CaSn2F11 in Ibam by DFT-r2SCAN => average Bader volume per Ca atom 12.3 Å3, average Bader volume per Sn atom 9.3 Å3, average Bader volume per F atom 15.5 Å3
trigonal RbSrInBr6 in P-31c by r²SCAN+rVV10 => m* of holes parallel to the (001) plane 24 m0, c-axis hole effective mass 4.7 m0